First-principles data

A neutral Pb-on-Ge antisite in PbGe2Br6 [R-3m] (36-atom cell, from the pure elements) was studied in rVV10, where its defect formation energy equals -0.85 eV.
Within DFT-HSE06, neutral Vac(Ge) in orthorhombic VWGeSi3 [No. 38] (36-atom supercell, referenced to the pure elements) (remark: doubtful: it includes the strain energy of another functional's geometry) is found to have a defect formation energy of 2.79 eV.
Neutral V(P) in monoclinic Al4PAs3 [No. 6] (32-atom supercell, referenced to the pure elements) was studied in DFT-HSE06, where its defect formation energy equals 4.70 eV.
Neutral V(Sn) (site 3 of 3) in monoclinic Sn3Si4 [No. 12] (supercell of 42 atoms, under tin-rich conditions) was studied in DFT-PBEsol, where its defect formation energy equals 3.17 eV.
Within DFT-PBEsol, a neutral Sr vacancy in SrZnBi2 [I4/mmm] (32-atom cell, from the pure elements) (remark: doubtful: it relaxed to a cell whose proportions differ from the given one's by over 8%) is found to have a defect formation energy of 2.81 eV.
A neutral La vacancy in Mg6LaIn2 [P4/mmm] (36-atom cell, from the pure elements) was studied in DFT-r2SCAN, where its defect formation energy equals 3.44 eV.
Neutral V(P) in tetragonal SrMoNiP2 [No. 119] (25-atom supercell, referenced to the pure elements) was studied in DFT-PBEsol, where its defect formation energy equals 3.74 eV.
Within DFT (LDA), neutral V(C) in MAX-phase Ti2CGe (32-atom supercell, referenced to the pure elements) (remark: doubtful: it includes the strain energy of another functional's geometry) is found to have a defect formation energy of 3.18 eV.